Simulation summary

| compound | system | method | remark | (+3/+2) charge transition level above the VBM of amorphous HfO2 [eV] |
|---|---|---|---|---|
| O vacancy with added N near the amorphous HfO2/amorphous Al2O3 interface | 0.1 Å into the a-Al2O3 from interface 1 | TASK | one site in one model; a metastable level in HSE06; the glass itself may hold the carrier; includes a wider rearrangement of the stack; the same calculation in HSE06 missed its lab check | 0.60 |